ωB97X-D3(BJ) gives the protolytic elimination of CH<sub>4</sub> from Al(CH<sub>3</sub>)<sub>2</sub>Cl + CH<sub>3</sub>SH to form Al(CH<sub>3</sub>S)(CH<sub>3</sub>)Cl in the gas phase an Al–S internuclear separation for the new bond in the first-listed product of 2.16 Å, a MBO of the newly formed Al–S bond in product 1 of 1.26, a Hirshfeld stockholder charge on the first product's aluminum atom of 0.51 e, a r(H–C) for the bond formed in the second product of 1.10 Å and a MBO of the newly formed H–C bond in product 2 of 1.00.